Calculated properties

| compound | space group | theory | Eg^dir − Eg (DD-r2SCANH) [eV] |
|---|---|---|---|
| xenotime-type LuAsO₄ | - | DD-r2SCANH with spin-orbit coupling | 0.00 |
| matlockite-type CaBrF | - | DD-r2SCANH with spin-orbit coupling | 0.00 |
| CaAl2Se4 | R-3m | DD-r2SCANH with spin-orbit coupling | 0.00 |
| CsLiSO4 | Pna21 | DD-r2SCANH with spin-orbit coupling | 0.00 |